{"compound": "BaCaSn2O6", "space_group": "P4/mmm", "method": "PBEsol", "heat of formation [eV per atom]": -2.3}
{"compound": "B20 MnSi", "system": "under uniaxial strain of +1% in the [001] direction", "method": "EV93", "net spin moment [Bohr magnetons per atom]": 0.5, "experiment": "unstrained MnSi (B20, P213): saturation moment per atom = 0.2 μB (spontaneous moment per Mn; helimagnetic in zero field)"}